Calculated properties

formula	symmetry	system	theory	d_min(P–Se), q = +1 [angstrom]	P off-site displacement, q = +1 [angstrom]	d_min(P–Sb), q = -1 [angstrom]	P off-site displacement, q = -1 [angstrom]
orthorhombic Sb2Se3	Pnma	P_Se center, on the 4c site with 3 Sb neighbours at a mean 2.87 Å	DD-RSH-CAM	2.31	0.71	2.57	0.09